DFT results

Q: What does r²SCAN-D4/SMD//B3LYP-D4 give for the aqueous cleavage of the Si-H bond of Si-H at a corner of a ten-atom cage cut from silicon and capped with H, as on a (111) face (a cluster model of silicon) by OH⁻ (3 further explicit waters, etchant at 1 mol/L, associative path) (remark: this method missed its lab check)?
A: The free energy of activation ΔG_act (25 °C, max. rise from reactants or any prior minimum) is 80.8 kJ/mol and the log10 of the per-bond transition state theory rate in s⁻¹ at 25 °C in 1 M etchant is -1.4.

Q: What does ωB97M-V/SMD//B3LYP-D4 give for Si–Si scission by OH⁻(aq) at SiF₂-Si in a Si(100) cluster model (edge site, H-terminated Si10 cage) (3 further explicit waters, etchant at 1 mol/L, associative path) (remark: this method missed its lab check; rough, as its top isn't a saddle)?
A: The free energy of activation ΔG_act (25 °C, max. rise from reactants or any prior minimum) is 38.6 kJ/mol, the log10 of the per-bond transition state theory rate in s⁻¹ at 25 °C in 1 M etchant is 6.0 and the log10 k_Eyring (second order, per bond, k in L mol⁻¹ s⁻¹, dilute limit, 25 °C) is 6.0.

Q: What does LC-ωPBE-D3(BJ)/SMD//B3LYP-D4 give for the aqueous cleavage of the Si-H bond of SiH-H on an edge of a ten-atom cage cut from silicon and capped with H, as on a (100) face (a cluster model of silicon) by HF (3 further explicit waters, etchant at 1 mol/L, associative path) (remark: this method missed its lab check)?
A: The free energy of activation ΔG_act (25 °C, max. rise from reactants or any prior minimum) is 85.7 kJ/mol and the log10 of the per-bond transition state theory rate in s⁻¹ at 25 °C in 1 M etchant is -2.2.

Task: estimate the ωB97M-V/C-PCM//B3LYP-D4 result for the aqueous etch step in which water breaks the Si-H bond of Si(SiH₃)₃-H (cluster model for silicon) with the aid of HF (3 further explicit waters, etchant at 1 mol/L, associative path) (remark: this method missed its lab check).
Answer: free energy of activation ΔG_act (25 °C, max. rise from reactants or any prior minimum) 152.4 kJ/mol and log10 of the per-bond transition state theory rate in s⁻¹ at 25 °C in 1 M etchant -13.9

Task: estimate the ωB97M-V/SMD//B3LYP-D4 result for the aqueous reaction in which a water molecule, assisted by HF, cleaves the Si-F bond of Si(OH)F₂-F (3 further explicit waters, etchant at 1 mol/L, an alternative to the lowest path found, associative path) (remark: this method missed its lab check).
Answer: free energy of activation ΔG_act (25 °C, max. rise from reactants or any prior minimum) 68.9 kJ/mol

Task: estimate the PBE0-D3(BJ)/SMD//B3LYP-D4 result for the NH₃-assisted hydrolysis of the Si–Si bond in the silicon cluster model Si(OH)₃-SiH₃ in aqueous solution (3 further explicit waters, etchant at 1 mol/L, associative path) (remark: this method missed its lab check).
Answer: free energy of activation ΔG_act (25 °C, max. rise from reactants or any prior minimum) 60.1 kJ/mol and log10 of the per-bond transition state theory rate in s⁻¹ at 25 °C in 1 M etchant 2.3

Task: estimate the ωB97M-V/C-PCM//B3LYP-D4 result for the combined attack of H₃PO₄(aq) and H₃O⁺(aq) that cleaves the Si–N bond in silicon nitride modeled as the cluster Si(NHSiH₃)₂F-NHSiH₃ (3 further explicit waters, etchant at 1 mol/L, its parts already together, associative path) (remark: this method missed its lab check; ωB97M-V's Si-N barriers are far below those from measured etch rates).
Answer: free energy of activation ΔG_act (25 °C, max. rise from reactants or any prior minimum) 26.1 kJ/mol and log10 of the Eyring rate constant per bond (s⁻¹) at 25 °C and 1 M preassociated etchant 8.2

Q: What does ωB97M-V/C-PCM//B3LYP-D4 give for aqueous Si-O scission with the HF/H₃O⁺ pair as the etchant (Si(OSiH₃)₂Cl-OSiH₃ cluster for SiO₂) (3 further explicit waters, etchant at 1 mol/L, its parts already together, associative path) (remark: this method missed its lab check)?
A: The free energy of activation ΔG_act (25 °C, max. rise from reactants or any prior minimum) is 86.0 kJ/mol and the log10 of the Eyring rate constant per bond (s⁻¹) at 25 °C and 1 M preassociated etchant is -2.3.

Q: What does PBE0-D3(BJ)/SMD//B3LYP-D4 give for Hf-O bond breaking by HF₂⁻(aq) in HfO₂ modeled as a Hf(OH)₃-OHf(OH)₃ cluster (no further explicit waters, etchant at 1 mol/L, a path on which the metal first binds the new group) (remark: this method missed its lab check; the metal has fewer neighbors than in many solids, so may react far more easily than its film; the metal may hold too few waters; with so few waters the separated reactants lie too high, so the etchant seems too reactive; ωB97M-V's barriers on metals are below measured ones; forms with a further bridge, which can be much lower, were left out)?
A: The free energy of activation ΔG_act (25 °C, max. rise from reactants or any prior minimum) is 59.0 kJ/mol and the log10 of the per-bond transition state theory rate in s⁻¹ at 25 °C in 1 M etchant is 2.5.

Q: What does DLPNO-CCSD(T)/CBS//B3LYP-D4 plus ωB97M-V/SMD solvation give for Ge-H oxidation of GeF₃-H by HO₂⁻(aq) (3 further explicit waters, etchant at 1 mol/L, multistep oxidation) (remark: this method missed its lab check; ωB97M-V's barriers for Ge and SiGe are far above those from measured etch rates)?
A: The Gibbs free energy of activation ΔG‡ at 25 °C for the greatest climb from the reactants or any previously reached minimum (whether or not on the path) is 119.5 kJ/mol and the log10 of the per-bond transition state theory rate in s⁻¹ at 25 °C in 1 M etchant is -8.1.

Task: estimate the ωB97M-V/SMD//B3LYP-D4 result for Ge–O scission by HF(aq) + H₃O⁺(aq) in the Ge(OH)₃-OSiH₃ cluster representing the oxide of SiGe (3 further explicit waters, etchant at 1 mol/L, its parts already together, associative path) (remark: this method missed its lab check).
Answer: free energy of activation ΔG_act (25 °C, max. rise from reactants or any prior minimum) 38.5 kJ/mol and log10 of the Eyring rate constant per bond (s⁻¹) at 25 °C and 1 M preassociated etchant 6.0

Task: estimate the r²SCAN-D4/SMD//B3LYP-D4 result for Si–C bond cleavage in the SiC or SiCO cluster model Si(CH₂SiH₃)F₂-CH₂SiH₃ by HF in aqueous solution (3 further explicit waters, etchant at 1 mol/L, associative path) (remark: this method missed its lab check).
Answer: free energy of activation ΔG_act (25 °C, max. rise from reactants or any prior minimum) 142.4 kJ/mol and log10 of the per-bond transition state theory rate in s⁻¹ at 25 °C in 1 M etchant -12.1